## Hf3 Pt1 Se8 (No. 164), biaxially strained by -4.5% in the (0001) plane
HSE06+D3(BJ) results
calculated band gap: 0.3 eV

## Pb2 Se1 Te1, two-dimensional crystal
HSE12 results
calculated band gap: 1.5 eV

## Hf3 O18 Y4 Zr3 (No. 8), at 7.5 gigapascals
HSE results
calculated band gap: 4.5 eV

## HgMg4SSe4 (R3m)
GGA-PBEsol results
calculated band gap: 0.8 eV